HSE06 gives W on Ti's site in tetragonal SrTiO3 [I4/mcm] (charge +1, spin 1/2, about C1 symmetry, nucleus: Ti with 6 O at 1.89 to 2.00 Å, 3.92 Å from the atom with the most spin) (remark: hardly checked against measurements for such a metal; much of the isotropic part may be the PAW potential's error; some of the distortion may be the host's own; the orbital term is left out, and may be large) a ⁴⁷Ti hyperfine matrix eigenvalue with the smallest absolute value of 2.67 MHz, a ⁴⁷Ti principal hyperfine coupling constant (intermediate in magnitude) of 2.79 MHz, a ⁴⁷Ti hyperfine matrix eigenvalue with the largest absolute value of 6.47 MHz and an a_iso^core(⁴⁷Ti) of 4.47 MHz.

HSE06 gives a Si–Ti defect pair (Si_Zr–Ti_Zr) in baddeleyite (ZrO2) (charge +1, spin 1/2, about C1 symmetry, nucleus: Ti with 6 O at 1.81 to 2.29 Å, part of the defect, 4.85 Å from the atom with the most spin) (remark: transition-metal guests' couplings missed their lab check; a lower, rearranged state exists) a ⁴⁷Ti hyperfine matrix eigenvalue with the smallest absolute value of -0.05 MHz, a ⁴⁷Ti principal hyperfine coupling constant (intermediate in magnitude) of 0.15 MHz, a ⁴⁷Ti hyperfine matrix eigenvalue with the largest absolute value of 0.17 MHz and an a_iso^core(⁴⁷Ti) of -0.01 MHz.